DFT results

When C<sub>2</sub>INO [P-1] (on the lattice of C2BrNO) is calculated with HSE06+D3, the lowest optical phonon at the zone centre (negative if imaginary) is 33.91 cm⁻¹.

We ran HSE06 on LaNiGe2Si [I4mm] and found that its density of states within about 0.2 eV of the Fermi level is 0.185 states/eV per atom.

When Ag<sub>2</sub>Cu<sub>2</sub>TiTe<sub>4</sub> [I-42m] (+1.5% biaxial strain in the (001) plane) is calculated with HSE06, the strain normal to the (001) plane is -1.498 %.

When Ir3Ga2Al [P4/mmm] is calculated with PBEsol (remark: doubtful: the average over energy may be far from the value at the Fermi level itself, and can even change the other way), the density of states within about 0.2 eV of the Fermi level is 0.379 states/eV per atom.

When Co<sub>2</sub>Zn<sub>2</sub>Ge [P-3m1] is calculated with SevenNet-0 (machine-learned potential), the formation energy is -0.15 eV per atom.

When CsNaTe [P-6m2] is calculated with HSE06, the computed smallest direct gap is 2.445 eV, the hole mass (harmonic mean over directions) is 0.776 m_e, the shear modulus (Hill average) is 7.52 GPa, the Young's modulus (Hill average) is 19.13 GPa, the elastic constant C11 is 32.22 GPa and the elastic constant C12 is 14.93 GPa.

We ran PBEsol on LaPdZnGe<sub>2</sub> [I-4m2] and found that its lowest optical phonon at the zone centre (negative if imaginary) is 39.31 cm⁻¹, its resistivity from phonons at 300 K (in the basal plane) is 22.53 μΩ cm, its resistivity from phonons at 300 K (along c) is 29.09 μΩ cm, its electron-phonon coupling constant λ is 0.338 and its electrons' mean free path at 300 K is 9.338 nm.

We ran HSE06 on TlCdInI2Br4 [C2] and found that its highest zone-centre vibration of the computed cell is 168.6 cm⁻¹ and its energy of mixing from TlCdInBr6 and TlCdInI6 in the P312 structure is 0.756 meV/atom.

We ran r2SCANh on Sr3InPO3 [P63/mmc] and found that its computed band gap is 0.90 eV.

When Li<sub>2</sub>TeI<sub>3</sub>Br<sub>3</sub> [Cm] is calculated with LDA, the formation energy is -1.09 eV per atom.

We ran Hartree-Fock on CsNO<sub>2</sub> (cesium nitrite) [Imm2] and found that its volume is 28.1 Å³ per atom.

We ran r²SCAN on CaAgLaGa [F-43m] and found that its density of states within about 0.2 eV of the Fermi level is 0.601 states/eV per atom, its mean Fermi velocity is 4.660 10⁵ m/s, its Drude plasma energy (mean over directions) is 4.222 eV and its resistivity times mean free path, ρλ (mean over directions) is 14.80 10⁻¹⁶ Ω m².

When TiPd2Zn [P4/mmm] is calculated with HISS, the density of states within about 0.2 eV of the Fermi level is 0.537 states/eV per atom and the mean Fermi velocity is 4.616 10⁵ m/s.

We ran TM on KAuP2 [Cm] and found that its formation energy is -0.24 eV per atom.

When YAlSn [P-6m2] is calculated with HSE06, the computed band gap is 0.00 eV.

When ScVO<sub>2</sub>Br<sub>2</sub> [Pmm2] is calculated with r2SCAN+D3(BJ)-ATM, the largest spin moment on one atom is 1.657 μB and the energy of mixing from ScOBr and VOBr in the Pmmn structure is 17.99 meV/atom.